Computed values

Q: What does r2SCAN meta-GGA give for B3 BeTe ((110) plane strained biaxially by -1.2%)?
A: The strain-induced change in total energy is 2.875 meV/atom and the mean biaxial stress (tension positive) is -1.697 GPa.

Q: What does PET-OMAD-S (machine-learned potential) give for AlAuHf [No. 216] ((001)-plane biaxial strain: +1%, cell clamped out of plane)?
A: The strain-induced change in total energy is 3.854 meV/atom and the mean biaxial stress (tension positive) is 3.030 GPa.

Task: estimate the r2SCAN meta-GGA result for AsGa2In2P2Sb [No. 3] ((100) plane strained biaxially by +2%).
Answer: strain-induced change in total energy 6.096 meV/atom and mean biaxial stress (tension positive) 1.860 GPa

Q: What does Stillinger-Weber (force field) give for S3SeTeZn5 [No. 160] ((10-10)-plane biaxial strain: +3%, cell clamped out of plane)?
A: The strain-induced change in total energy is 23.69 meV/atom and the mean biaxial stress (tension positive) is 5.153 GPa.

Q: What does GFN1-xTB (tight binding) give for ordered Ge0.375Si0.625 [No. 115] ((110)-plane biaxial strain: +3.6%, cell clamped out of plane)?
A: The strain-induced change in total energy is 28.46 meV/atom and the mean biaxial stress (tension positive) is 4.917 GPa.

Task: estimate the DFT (PBEsol) result for K2O5S2 [No. 11] ((001)-plane biaxial strain: -2.25%, cell clamped out of plane).
Answer: strain-induced change in total energy 3.824 meV/atom and mean biaxial stress (tension positive) -1.648 GPa

Q: What does DFT (PBEsol) give for Cs2CaI4 [I4/mmm] (-0.8% biaxial strain in the (001) plane)?
A: The strain-induced change in total energy is 0.582 meV/atom and the mean biaxial stress (tension positive) is -0.243 GPa.

Task: estimate the optB88-vdW result for AgAsSc2Se2 [No. 119] (uniaxial ε_[100] = +3%, ε⊥ = 0).
Answer: strain-induced change in total energy 5.184 meV/atom and axial stress under uniaxial loading (tensile positive) 1.961 GPa

Q: What does r2SCAN+rVV10+SOC give for CdHg2Te4Zn [No. 115] ((110) plane strained biaxially by -2%)?
A: The strain-induced change in total energy is 3.825 meV/atom and the mean biaxial stress (tension positive) is -0.952 GPa.

Task: estimate the AM05 result for ordered Mg0.5Zn0.5Te [No. 115] ((100) plane strained biaxially by +0.5%).
Answer: strain-induced change in total energy 0.471 meV/atom and mean biaxial stress (tension positive) 0.380 GPa

Q: What does GFN1-xTB (tight binding) give for rhombohedral graphite (C) [No. 166] ((0001) plane strained biaxially by -2.4%)?
A: The strain-induced change in total energy is 49.62 meV/atom and the mean biaxial stress (tension positive) is -40.85 GPa.

Task: estimate the r2SCAN+D4 result for delafossite AlCuO2 [No. 166] (+0.8% strain applied along the [11-20] axis).
Answer: strain-induced change in total energy 0.570 meV/atom and axial stress under uniaxial loading (tensile positive) 2.311 GPa

Task: estimate the r2SCAN meta-GGA result for Cs2ZrCl6 [P-3m1] (+1% uniaxial strain along [1-100]).
Answer: strain-induced change in total energy 0.241 meV/atom and axial stress under uniaxial loading (tensile positive) 0.241 GPa

Q: What does PET-MAD-S 1.6+D3(BJ) (machine-learned potential) give for Cd2CsP2Rb [No. 99] ((001) plane strained biaxially by -0.8%)?
A: The strain-induced change in total energy is 0.653 meV/atom and the mean biaxial stress (tension positive) is -0.494 GPa.

Q: What does DFT (PBEsol) give for In2P2S2SeTe5 [No. 1] (uniaxial ε_[010] = +1%, ε⊥ = 0)?
A: The strain-induced change in total energy is 0.359 meV/atom and the axial stress under uniaxial loading (tensile positive) is 0.370 GPa.

Q: What does DFT-LDA give for Ge2Si [No. 156] ((0001) plane strained biaxially by -1.5%)?
A: The strain-induced change in total energy is 6.171 meV/atom and the mean biaxial stress (tension positive) is -3.107 GPa.

Task: estimate the r2SCAN meta-GGA result for As2AuCs4Cu [No. 12] (+1.5% strain applied along the [100] axis).
Answer: strain-induced change in total energy 0.432 meV/atom and axial stress under uniaxial loading (tensile positive) 0.254 GPa

Task: estimate the r2SCAN meta-GGA result for CdSe [No. 160] (uniaxial ε_[1-100] = -3%, ε⊥ = 0).
Answer: strain-induced change in total energy 5.945 meV/atom and axial stress under uniaxial loading (tensile positive) -2.218 GPa

Q: What does DFT (PBEsol) give for TeZn ((111) plane strained biaxially by +0.75%)?
A: The strain-induced change in total energy is 0.880 meV/atom and the mean biaxial stress (tension positive) is 0.762 GPa.

Task: estimate the DFT (PBEsol) result for Ag2Cu2Te4Ti [No. 121] ((001) plane strained biaxially by +1.5%).
Answer: strain-induced change in total energy 2.286 meV/atom and mean biaxial stress (tension positive) 0.949 GPa

Task: estimate the DFT (PBEsol) result for ordered AlAs0.5Sb0.5 [No. 156] ((0001) plane strained biaxially by +1%).
Answer: strain-induced change in total energy 2.098 meV/atom and mean biaxial stress (tension positive) 1.296 GPa

Q: What does DFT (PBEsol) give for HgBe3S3Se [R3m] (-1% uniaxial strain along [11-20])?
A: The strain-induced change in total energy is 0.560 meV/atom and the axial stress under uniaxial loading (tensile positive) is -1.048 GPa.

Q: What does MACE-MPA-0 (machine-learned potential) give for In2Pd [No. 140] ((100) plane strained biaxially by -0.8%)?
A: The strain-induced change in total energy is 0.767 meV/atom and the mean biaxial stress (tension positive) is -0.738 GPa.

Q: What does r2SCAN meta-GGA give for B2BaO6Pb [No. 148] ((10-10) plane strained biaxially by +2%)?
A: The strain-induced change in total energy is 4.768 meV/atom and the mean biaxial stress (tension positive) is 2.756 GPa.

Q: What does DFT (PBEsol) give for InAlBP3 [Cm] (+1.2% uniaxial strain along [010])?
A: The strain-induced change in total energy is 1.081 meV/atom and the axial stress under uniaxial loading (tensile positive) is 1.582 GPa.

Task: estimate the PET-MAD-S 1.6 (machine-learned potential) result for PtS [P42/mmc] (-1.5% biaxial strain in the (100) plane).
Answer: strain-induced change in total energy 7.275 meV/atom and mean biaxial stress (tension positive) -4.362 GPa

Task: estimate the SevenNet-l3i5 (machine-learned potential) result for BiInO4 [No. 65] ((001)-plane biaxial strain: +1.5%, cell clamped out of plane).
Answer: strain-induced change in total energy 4.911 meV/atom and mean biaxial stress (tension positive) 3.622 GPa

Task: estimate the r2SCAN+D3(BJ) result for InNbO4 [Pnc2] (-1.2% biaxial strain in the (001) plane).
Answer: strain-induced change in total energy 3.276 meV/atom and mean biaxial stress (tension positive) -3.622 GPa

Task: estimate the r2SCAN meta-GGA result for InSc2Zr [No. 123] ((001) plane strained biaxially by -2%) (remark: doubtful).
Answer: strain-induced change in total energy 4.422 meV/atom

Q: What does r2SCAN meta-GGA give for AsCa4OSb [No. 107] ((100) plane strained biaxially by +0.8%)?
A: The strain-induced change in total energy is 1.124 meV/atom and the mean biaxial stress (tension positive) is 0.908 GPa.

Q: What does MACE-MPA-0 (machine-learned potential) give for C2CuNa [No. 123] (+1% strain applied along the [100] axis)?
A: The strain-induced change in total energy is 0.224 meV/atom and the axial stress under uniaxial loading (tensile positive) is 0.403 GPa.

Q: What does r2SCAN meta-GGA give for In2N3Sc [No. 156] ((0001) plane strained biaxially by +2%)?
A: The strain-induced change in total energy is 10.00 meV/atom and the mean biaxial stress (tension positive) is 5.340 GPa.